compound & space group & method & result \\
\hline
Ag2ZnHfTe4 & No. 121 & DFT-PBEsol & hole mass (harmonic mean over directions) 0.938 m_e; shear modulus (Hill average) 8.89 GPa; Young's modulus (Hill average) 25.14 GPa; elastic constant C11 58.87 GPa; elastic constant C12 48.28 GPa \\
CuSc2O & No. 160 & DFT-r2SCAN & density of states within about 0.2 eV of the Fermi level 0.666 states/eV per atom; mean Fermi velocity 2.322 10⁵ m/s \\